We ran HSE06 on r2SCAN geometries on an In atom (bonded to 4 O and 1 H; to 4 O without the defect; 1.97 Å from the defect) at interstitial H (charge -1; as H on metal; nearest metals Ga at 1.7 Å, In at 2.0 Å, In at 2.7 Å, Ga at 3.1 Å and Ga at 3.1 Å) in non-crystalline InGaZnO4 formed by cooling at 270 kelvin per picosecond (remark: such values missed their lab check, which had only other elements; a learned potential made the glass; usually not the lowest form at this charge) and found that its C_Q(¹¹⁵In) is -90 MHz.